Simulation summary

With r2SCAN+rVV10, we obtain for a surface O atom (bonded to 2 Hf, and to Al of the adsorbate; 0.1 Å below the adsorbate-free surface's top heavy atom) beside intact adsorbed AlMe2(OiPr) on pristine monoclinic HfO2(001) (coverage 0.95 per nm²) (remark: the surface is metastable, as it has a lower form; at best metastable, as a reacted form is lower; a bond of the surface opens) a shortest O–Hf bond length of 2.03 Å, a largest bond length d(O–Hf) of 2.16 Å and an O(surface)-Al(adsorbate) bond distance of 1.79 Å.